Computed values

[HSE12s+SOC] monoclinic Bi1 In3 Sn1 (001) surface (space group #12), film thickness 10.6 Å: DOS within ~0.2 eV of EF = 0.405 states/eV per atom
[HSE06 hybrid DFT] Se4 Te2 Zr3, nanosheet: IP = 5.38 eV
[MS0] rhombohedral As2 Hg1 K2 Na2 (11-20) surface (space group #166), film thickness 10.6 Å: IP = 3.25 eV
[HSE06 hybrid DFT] orthorhombic Ca3 H2 Pb1 (110) surface (space group #63), film thickness 13.9 Å: computed band gap = 0.35 eV
[DFT (PBEsol)] ErTiSi (space group P4/nmm), (100) surface, 4.0 Å film: work function φ = 3.16 eV
[r2SCAN+D3(BJ)-ATM] tetragonal F13 K1 Sb4 (space group #82), neutral F vacancy (site 4 of 4), 36-atom host supercell, chemical potentials taken from the elemental phases (remark: doubtful: it includes the strain energy of another functional's geometry): formation enthalpy = 4.72 eV
[MACE-MPA-0 (machine-learned potential)] triclinic Au3 Bi1 Sb2 Sn3 (space group #1): formation energy from the elements = -0.06 eV per atom
[DFT (PBEsol)] tetragonal Rh1 Y3 Zn2 (space group #123), neutral Y vacancy (14-fold site), 24-atom host supercell, chemical potentials taken from the elemental phases: formation enthalpy = 2.20 eV
[r2SCAN+SOC] rhombohedral Ir2 Ti1 V6 Zr3 (space group #160): average volume per atom = 16.1 A^3/atom
[HSE06 hybrid DFT] tetragonal Al1 Ga2 La1 Mg1 (space group #119), neutral antisite Al on the Mg sublattice, 25-atom host supercell, chemical potentials taken from the elemental phases (remark: doubtful: it includes the strain energy of another functional's geometry): formation enthalpy = -0.01 eV
[MS-PBEl] tetragonal B2 Ba1 Rh2 (space group #139): DOS within ~0.4 eV of EF = 0.266 states/eV per atom
[DFT (PBEsol)] orthorhombic Hf3 N4 (space group #62): G_VRH = 106.5 GPa, Hill-averaged Young's modulus = 275.3 GPa, Hill-averaged Poisson ratio = 0.292, polycrystalline longitudinal elastic wave velocity vl = 5.542 km s⁻¹, transverse acoustic velocity vT in polycrystalline form = 3.004 km s⁻¹, Debye temperature from elastic constants = 437.3 K
[DFT-LDA] ScBiFe2O6 (space group Amm2), neutral O vacancy (next to 1 Fe), 30-atom cell (remark: not the ground state): computed occupied-unoccupied gap = 0.023 eV
[DFT-LDA] tetragonal Nb2 Sc1 Si2 (100) surface (space group #127), film thickness 17.1 Å: work function φ = 4.16 eV
[r2SCAN meta-GGA] MgPb3SnS5 (space group R3m), (11-20) surface, 4.0 Å film: computed band gap = 2.24 eV
[mBEEF] cubic Cr1 Ir1 Ti2 (110) surface (space group #225), film thickness 8.6 Å (remark: doubtful: it includes the strain energy of another functional's geometry): surface energy per unit area = 2.23 J/m²
[r2SCAN+rVV10] monoclinic Cd1 Cu2 Ge1 Se4 (space group #7), Al incorporated on the Cd sublattice, 1 out of 4 (remark: doubtful: it includes the strain energy of another functional's geometry): substitution energy = 0.12 eV
[mBEEF] tetragonal Fe1 Nb1 Ru2 (110) surface (space group #123), film thickness 8.8 Å (remark: doubtful: it includes the strain energy of another functional's geometry): surface energy per unit area = 2.31 J/m²
[DFT (PBEsol)] Sc2ZrIn (space group I-4m2), (100) surface, 6.5 Å film: DOS within ~0.2 eV of EF = 1.595 states/eV per atom
[optB88-vdW] monoclinic Nb1 S3 Te3 W2 (space group #8), Se incorporated on the S sublattice (site 2 of 3), 1 out of 9: DOS within ~0.4 eV of EF = 0.351 states/eV per atom
[SevenNet-0 (machine-learned potential)] Bi2AsSe (space group R-3m), neutral As-on-Bi antisite, 28-atom cell, from the pure elements (remark: doubtful: it relaxed to a cell whose proportions differ from the given one's by over 8%): formation enthalpy = -0.27 eV
[DFT (PBEsol)] tetragonal Bi2 O2 Te1 (space group #139), Y incorporated on the Bi sublattice, 1 out of 10: a-axis lattice constant = 3.959 angstrom, c lattice constant = 12.59 angstrom, ⟨dNN⟩ (dopant site, 4-fold coordination) = 2.253 angstrom, ΔV_atom/V_atom = -0.669 %
[DFT (PBEsol)] orthorhombic Ag2 Se3 Sn1 (010) surface (space group #36), film thickness 3.7 Å: IP = 5.09 eV
[PBEsol+SOC] rhombohedral Al4 Pt2 Ti1 (10-11) surface (space group #166), film thickness 10.9 Å: DOS within ~0.2 eV of EF = 0.614 states/eV per atom, maximum local spin moment = 0.310 μB, largest single-atom μ_orb (magnitude) = 0.008 μB
[HISS] Nb3Ru4Ga (space group R-3m): DOS within ~0.4 eV of EF = 0.526 states/eV per atom
[r2SCAN meta-GGA] rhombohedral La2 Lu1 O6 Y1 (space group #146), neutral Lu interstitial, 30-site supercell (remark: doubtful: the cell, or its vacuum, may be too small for this result): maximum host-atom displacement Δr_max = 1.756 angstrom
[HSE03] monoclinic Pt1 Se8 Sn2 V1 (space group #10), Cl incorporated on the Se sublattice (next to 1 Pt and 2 Sn), 1 out of 16: total magnetization of the cell = 3.292 μB, maximum local spin moment = 1.905 μB
[r2SCAN meta-GGA] Cu4MnTeSe3 (space group Cm): average volume per atom = 20.4 A^3/atom
[rVV10] FeN2 (space group Pnnm): DOS within ~0.4 eV of EF = 0.866 states/eV per atom, spin polarisation near the Fermi level = -13.57 %, maximum local spin moment = 0.097 μB
[HISS] tetragonal Au2 Mg1 Sn1 (space group #123), neutral B interstitial defect, 32-site supercell: DOS within ~0.4 eV of EF = 0.259 states/eV per atom
[BEEF-vdW] orthorhombic Pd5 V1 (space group #65): magnetic moment per atom = 0.18 μ_B/atom
[MACE-MPA-0 (machine-learned potential)] orthorhombic Ni1 Si1 (space group #59), Mn incorporated on the Si sublattice, 1 out of 16 (remark: doubtful: it relaxed to a cell whose proportions differ from the given one's by over 8%): substitution energy = 0.94 eV